Calculated properties

1. Pd4NiAgSn2 (Pmmm): SevenNet-0 (machine-learned potential) lowest optical-branch frequency at the BZ center (negative for an imaginary mode) 54.85 cm-1
2. Zr3PtNiCuAl3 (P-6): GGA-PBEsol lowest optical-branch frequency at the BZ center (negative for an imaginary mode) 111.5 cm-1
3. TiNi2Al (P4/mmm): DFT-LDA lowest optical-branch frequency at the BZ center (negative for an imaginary mode) 150.3 cm-1
4. Cr3MnO8 (Cm): PET-OMat-S (machine-learned potential) lowest optical-branch frequency at the BZ center (negative for an imaginary mode) 89.64 cm-1
5. HfV3SiC2 (Cmcm): MACE-MPA-0 (machine-learned potential) lowest optical-branch frequency at the BZ center (negative for an imaginary mode) -82.79 cm-1
6. CsSrBi (P4/nmm): PBEsol+D3(BJ) lowest optical-branch frequency at the BZ center (negative for an imaginary mode) 40.19 cm-1
7. PdNiInBi (P4mm): SevenNet-0 (machine-learned potential) lowest optical-branch frequency at the BZ center (negative for an imaginary mode) 31.41 cm-1
8. CaO6I2 (C2/c): GGA-PBEsol lowest optical-branch frequency at the BZ center (negative for an imaginary mode) 41.32 cm-1, relative permittivity εr (electronic contribution, averaged over directions) 4.221, long-wavelength index of refraction (isotropic average) 2.054 [lab value: CaO6I2 (lautarite, P21/c): refractive index 1.84 (at 589 nm)]
9. Cr3Mo5 (Im-3m): GGA-PBEsol lowest optical-branch frequency at the BZ center (negative for an imaginary mode) 135.6 cm-1
10. Sc2CoIn (P4/mmm): MACE-MPA-0 (machine-learned potential) lowest optical-branch frequency at the BZ center (negative for an imaginary mode) 98.52 cm-1
11. Co2NiPd (P4/nmm): DFT-LDA lowest optical-branch frequency at the BZ center (negative for an imaginary mode) 80.68 cm-1
12. Rb2KHg3Sb2 (R-3m): MACE-MPA-0 (machine-learned potential) (remark: doubtful: it relaxed to a cell whose proportions differ from the given one's by over 8%) lowest optical-branch frequency at the BZ center (negative for an imaginary mode) -38.41 cm-1
13. Nb2Co2GeSi (Pmc21): PET-OMat-S (machine-learned potential) lowest optical-branch frequency at the BZ center (negative for an imaginary mode) 116.8 cm-1
14. CO2 (P4_2/mnm): rev-vdW-DF2 lowest optical-branch frequency at the BZ center (negative for an imaginary mode) 97.22 cm-1
15. BaPbPCl (R3m): PET-MAD-S 1.6 (machine-learned potential) lowest optical-branch frequency at the BZ center (negative for an imaginary mode) 60.14 cm-1
16. Pd4Au5 (C2/m): PET-MAD-S 1.6 (machine-learned potential) lowest optical-branch frequency at the BZ center (negative for an imaginary mode) 57.00 cm-1
17. Ca2ScMoO6 (C2/m): MACE-MPA-0 (machine-learned potential) lowest optical-branch frequency at the BZ center (negative for an imaginary mode) 72.80 cm-1
18. ordered YSc0.5Al0.5N2 (I-4m2): PET-MAD-S 1.6 (machine-learned potential) lowest optical-branch frequency at the BZ center (negative for an imaginary mode) -292.2 cm-1
19. FeCo2Pt3 (Cm): MACE-MPA-0 (machine-learned potential) (remark: doubtful) lowest optical-branch frequency at the BZ center (negative for an imaginary mode) 38.77 cm-1
20. Lu2CoCuO6 (R-3): PET-OMat-S (machine-learned potential) lowest optical-branch frequency at the BZ center (negative for an imaginary mode) 95.19 cm-1
21. LaCo2SiN (Cmcm): MACE-MPA-0 (machine-learned potential) lowest optical-branch frequency at the BZ center (negative for an imaginary mode) 82.96 cm-1
22. W2MoS4Te2 (Cm): PET-MAD-S 1.6+D3(BJ) (machine-learned potential) lowest optical-branch frequency at the BZ center (negative for an imaginary mode) 84.75 cm-1
23. Ta2In2C (R-3m): PET-OMAD-S (machine-learned potential) lowest optical-branch frequency at the BZ center (negative for an imaginary mode) 68.30 cm-1
24. Ir4Mn (R-3m): MACE-MPA-0 (machine-learned potential) (remark: not the ground state) lowest optical-branch frequency at the BZ center (negative for an imaginary mode) 58.70 cm-1